DFT results

At the PET-OMAD-S (machine-learned potential) level, triclinic Cs2H2SSe in P-1, No. 2 (P-1-ordered, unlike-pair fraction 0%) (remark: doubtful: a label or description may not fit the structure that was computed) shows a relative energy E_rel (reference: P1 ordering) of -1.048 meV atom⁻¹.